compound & case & method & result \\
\hline
third transition state in the aqueous cleavage of the Si-O bond of Si(OSiH3)2F-OSiH3 (a cluster model of SiO2) by water (helped by H2PO4⁻) & 3 further explicit waters, etchant at 1 mol/L, associative path; at this point: H transfer & B3LYP-D4/C-PCM & Si-O bond distance (bond to the leaving group) 1.892 Å; magnitude of the imaginary frequency ν‡ 367 cm-1 \\
the fourth transition state in the aqueous cleavage of the Si-O bond of SiF3-OSi(OH)F2 (a cluster model of SiO2) by HF with H3O⁺ & 3 further explicit waters, etchant at 1 mol/L, its parts already together, associative path; at this point: Si-O breaks & B3LYP-D4/C-PCM & Si-O bond distance (bond to the leaving group) 2.956 Å; magnitude of the imaginary frequency ν‡ 45 cm-1 \\
intermediate in the aqueous cleavage of the Si-O bond of Si(OH)3-OH by H2F3⁻ & 3 further explicit waters, etchant at 1 mol/L, associative path; at this point: adduct & B3LYP-D4/C-PCM & Si-O bond distance (bond to the leaving group) 1.893 Å; interatomic distance between Si and F in the new bond 1.704 Å; angle between the newly formed bond and the leaving-group bond 177 degrees \\
fourth transition state in the aqueous cleavage of the Si-O bond of SiF3-OSO2OH (a cluster model of SiO2 in sulfuric acid) by F⁻ & 3 further explicit waters, etchant at 1 mol/L, associative path; at this point: Si-O breaks & B3LYP-D4/C-PCM & Si-O bond distance (bond to the leaving group) 2.168 Å; magnitude of the imaginary frequency ν‡ 35 cm-1 \\
1st TS for Si-O cleavage with H$_2$PO$_4$⁻(aq) as the etching species and the Si(OH)$_3$-OSiH$_3$ cluster standing in for SiO$_2$ & 3 further explicit waters, etchant at 1 mol/L, associative path; at this point: Si-O forms & B3LYP-D4/C-PCM & Si-O bond distance (bond to the leaving group) 1.683 Å; magnitude of the imaginary frequency ν‡ 123 cm-1; internuclear distance of the nascent Si–O bond 2.213 Å; bond angle between the attacking and departing groups 175 degrees \\
third transition state in the aqueous cleavage of the Si-O bond of SiF3-OSi(OSiH3)3 (a cluster model of SiO2) by water & 3 further explicit waters, in pure water, associative path; at this point: H transfer & B3LYP-D4/C-PCM & Si-O bond distance (bond to the leaving group) 1.866 Å; magnitude of the imaginary frequency ν‡ 460 cm-1 \\
first transition state in the aqueous cleavage of the Si-O bond of SiH(OSiH3)2-OSiH3 (a cluster model of hydrogen silsesquioxane) by HF & 3 further explicit waters, etchant at 1 mol/L, associative path; at this point: Si-F forms and H transfer & B3LYP-D4/C-PCM & Si-O bond distance (bond to the leaving group) 1.666 Å; magnitude of the imaginary frequency ν‡ 158 cm-1; internuclear distance of the nascent Si–F bond 2.091 Å; bond angle between the attacking and departing groups 83 degrees \\
gas-phase reaction Si(CH3)2(N(CH3)2)2 + Si(OCH3)(OSiH3)3 → Si(CH3)2(OCH3)(N(CH3)2) + Si(OSiH3)3(N(CH3)2) & second reactant: a molecular model of a methoxy group; surface modeled: silica & ωB97X-D3(BJ) & length of the newly formed Si–O bond in the first product 1.66 Å; MBO of the newly formed Si–O bond in product 1 1.13; q_Si (Hirshfeld, product 1) 0.45 e; distance between the newly bonded Si and N atoms in the second product 1.69 Å; Si-N Mayer BO (bond formed, product 2) 1.21; Si Hirshfeld charge (reaction site, product 2) 0.57 e \\
second intermediate in the aqueous cleavage of the Si-O bond of Si(OH)2F-OSiH3 (a cluster model of SiO2) by water (helped by F⁻) & 3 further explicit waters, etchant at 1 mol/L, associative path; at this point: adduct & B3LYP-D4/C-PCM & Si-O bond distance (bond to the leaving group) 1.748 Å \\
first transition state in the aqueous cleavage of the Si-O bond of Si(OH)2F-OSi(OH)3 (a cluster model of SiO2) by HO2⁻ (keeping its O-O bond) & 3 further explicit waters, etchant at 1 mol/L, associative path; at this point: Si-O forms & B3LYP-D4/C-PCM & Si-O bond distance (bond to the leaving group) 1.634 Å; magnitude of the imaginary frequency ν‡ 155 cm-1; internuclear distance of the nascent Si–O bond 2.372 Å; bond angle between the attacking and departing groups 85 degrees \\
second transition state in the aqueous cleavage of the Si-O bond of SiF3-OAs(OH)2 (a cluster model of arsenic-doped oxide) by water (helped by H3PO4) & 3 further explicit waters, etchant at 1 mol/L, associative path; at this point: H transfer & B3LYP-D4/C-PCM & Si-O bond distance (bond to the leaving group) 1.671 Å; magnitude of the imaginary frequency ν‡ 488 cm-1 \\
the second intermediate in the aqueous cleavage of the Si-O bond of Si(OH)3-OSi(OH)3 (a cluster model of SiO2) by acetic acid & 3 further explicit waters, etchant at 1 mol/L, associative path; at this point: adduct & B3LYP-D4/C-PCM & Si-O bond distance (bond to the leaving group) 1.879 Å \\
third intermediate in the aqueous cleavage of the Si-O bond of Si(OH)2F-OSi(OH)3 (a cluster model of SiO2) by acid hydrolysis with H3O⁺ & 3 further explicit waters, etchant at 1 mol/L, associative path; at this point: adduct & B3LYP-D4/C-PCM & Si-O bond distance (bond to the leaving group) 1.914 Å \\
third intermediate in the aqueous cleavage of the Si-O bond of SiF3-OAs(OH)2 (a cluster model of arsenic-doped oxide) by water (helped by H3PO4) & 3 further explicit waters, etchant at 1 mol/L, associative path; at this point: adduct & B3LYP-D4/C-PCM & Si-O bond distance (bond to the leaving group) 1.812 Å \\
third activated complex of the reaction in which HF splits the silicon–oxygen bond of Si(OSiH$_3$)F$_2$-OSiH$_3$ (a cluster mimicking SiO$_2$) in aqueous solution & 1 further explicit water, etchant at 1 mol/L, associative path; at this point: Si-O breaks & B3LYP-D4/C-PCM & Si-O bond distance (bond to the leaving group) 2.237 Å; magnitude of the imaginary frequency ν‡ 154 cm-1 \\
product-complex minimum on the gas-phase potential energy surface for Si(CH$_3$)$_3$(OCH$_3$) + HOSiH$_2$OSiH$_2$OH → Si(CH$_3$)$_3$(OSiH$_2$OSiH$_2$OH) + CH$_3$OH & singlet; second reactant: a molecular model of a pair of neighbouring silanols; surface modeled: silica & ωB97X-D3(BJ) & Si–O separation for the bond that undergoes scission in the reaction 3.81 Å; Mayer bond order of the Si–O bond broken in the reaction 0.00; H–O separation for the bond that undergoes scission in the reaction 1.95 Å; Mayer bond order of the H–O bond broken in the reaction 0.05; d(Si–O) for the bond formed by the reaction 1.68 Å; Mayer bond order for the silicon–oxygen bond established in the course of the reaction 0.95 \\
third transition state in the aqueous cleavage of the Si-O bond of SiF3-OGe(OH)3 (a cluster model of SiGe's oxide) by H3PO4 & 3 further explicit waters, etchant at 1 mol/L, associative path; at this point: H transfer & B3LYP-D4/C-PCM & Si-O bond distance (bond to the leaving group) 1.818 Å; magnitude of the imaginary frequency ν‡ 579 cm-1 \\
second intermediate in the aqueous cleavage of the Si-O bond of SiF3-OH by H3PO4 & 3 further explicit waters, etchant at 1 mol/L, associative path; at this point: adduct & B3LYP-D4/C-PCM & Si-O bond distance (bond to the leaving group) 1.728 Å \\
second transition state in the aqueous cleavage of the Si-O bond of Si(OH)F2-OSiH3 (a cluster model of SiO2) by HF2⁻ with NH4⁺ & 3 further explicit waters, etchant at 1 mol/L, its parts already together, associative path; at this point: Si-F forms and 3 H transfers & B3LYP-D4/C-PCM & Si-O bond distance (bond to the leaving group) 1.702 Å; magnitude of the imaginary frequency ν‡ 136 cm-1; internuclear distance of the nascent Si–F bond 2.234 Å; bond angle between the attacking and departing groups 177 degrees \\
the first transition state in the aqueous cleavage of the Si-O bond of Si(OSiH3)F2-OSiH3 (a cluster model of SiO2) by two HF & 3 further explicit waters, etchant at 1 mol/L, its parts already together, associative path; at this point: Si-F forms & B3LYP-D4/C-PCM & Si-O bond distance (bond to the leaving group) 1.615 Å; magnitude of the imaginary frequency ν‡ 149 cm-1; internuclear distance of the nascent Si–F bond 2.220 Å; bond angle between the attacking and departing groups 82 degrees \\
intermediate in the aqueous cleavage of the Si-O bond of Si(OSiH3)2F-OSiH3 (a cluster model of SiO2) by water (helped by HF) & 3 further explicit waters, etchant at 1 mol/L, associative path; at this point: adduct & B3LYP-D4/C-PCM & Si-O bond distance (bond to the leaving group) 1.671 Å \\
TS for the gas-phase reaction of H$_2$O with Si(NH$_2$)$_4$ to give NH$_3$ and Si(OH)(NH$_2$)$_3$ & singlet path; second reactant: a molecular model of an amino group; surface modeled: silicon nitride & ωB97X-D3(BJ) & distance between the Si and O atoms of the bond being made 2.12 Å; Mayer bond index for the forming Si-O bond 0.55 \\
aqueous Si(CH3)(OCH3)(CH2OC(O)(C(CH3)(=CH2)))-OCH3 & before the bond indicated by the dash is attacked & B3LYP-D4/C-PCM & Si-O bond distance (bond to the leaving group) 1.656 Å \\
the third intermediate in the aqueous cleavage of the Si-O bond of Si(OH)2-O in the ring Si(OH)2O(Si(OH)2O)3 (a cluster model of SiO2) by HF2⁻ & 3 further explicit waters, etchant at 1 mol/L, associative path; at this point: adduct & B3LYP-D4/C-PCM & Si-O bond distance (bond to the leaving group) 1.911 Å; interatomic distance between Si and F in the new bond 1.720 Å; angle between the newly formed bond and the leaving-group bond 177 degrees \\
the second transition state in the aqueous cleavage of the Si-O bond of Si(OH)2F-OH by H3PO4 & 3 further explicit waters, etchant at 1 mol/L, associative path; at this point: H transfer & B3LYP-D4/C-PCM & Si-O bond distance (bond to the leaving group) 1.702 Å; magnitude of the imaginary frequency ν‡ 831 cm-1 \\
the fourth transition state in the aqueous cleavage of the Si-O bond of Si(OSiH3)F2-OSiH3 (a cluster model of SiO2) by water (helped by ethylenediamine) & 3 further explicit waters, etchant at 1 mol/L, associative path; at this point: Si-O breaks & B3LYP-D4/C-PCM & Si-O bond distance (bond to the leaving group) 2.329 Å; magnitude of the imaginary frequency ν‡ 182 cm-1 \\
second intermediate in the aqueous cleavage of the Si-O bond of SiF3-OSiH3 (a cluster model of SiO2) by H3PO4 with H3O⁺ & 3 further explicit waters, etchant at 1 mol/L, its parts already together, associative path; at this point: adduct & B3LYP-D4/C-PCM & Si-O bond distance (bond to the leaving group) 1.835 Å \\
second intermediate in the aqueous cleavage of the Si-O bond of Si(OH)3-OSn(OH)3 (a cluster model of a silicate of Sn) by water (helped by H3PO4) & 3 further explicit waters, etchant at 1 mol/L, associative path; at this point: adduct & B3LYP-D4/C-PCM & Si-O bond distance (bond to the leaving group) 1.680 Å \\
intermediate in the aqueous cleavage of the Si-O bond of Si(OH)-O at a bridgehead of the cage Si(OSiH2O)3SiH (a cluster model of SiO2) by HF & 3 further explicit waters, etchant at 1 mol/L, associative path; at this point: adduct & B3LYP-D4/C-PCM & Si-O bond distance (bond to the leaving group) 1.670 Å; interatomic distance between Si and F in the new bond 1.717 Å; angle between the newly formed bond and the leaving-group bond 92 degrees \\
second transition state in the aqueous cleavage of the Si-O bond of Si(OSiH3)2(OH)-OSiH3 (a cluster model of SiO2) by HF with H3PO4 & 3 further explicit waters, etchant at 1 mol/L, its parts already together, associative path; at this point: H transfer & B3LYP-D4/C-PCM & Si-O bond distance (bond to the leaving group) 1.815 Å; magnitude of the imaginary frequency ν‡ 578 cm-1 \\
intermediate in the aqueous cleavage of the Si-O bond of Si(CH3)2(OH)-OSiH3 (a cluster model of a low-k organosilicate) by OH⁻ & 3 further explicit waters, etchant at 1 mol/L, associative path; at this point: adduct & B3LYP-D4/C-PCM & Si-O bond distance (bond to the leaving group) 1.916 Å \\
fourth transition state in the aqueous cleavage of the Si-O bond of Si(OH)F2-OSiH3 (a cluster model of SiO2) by acid hydrolysis with H3O⁺ & 3 further explicit waters, etchant at 1 mol/L, associative path; at this point: Si-O breaks and H transfer & B3LYP-D4/C-PCM & Si-O bond distance (bond to the leaving group) 2.400 Å; magnitude of the imaginary frequency ν‡ 35 cm-1 \\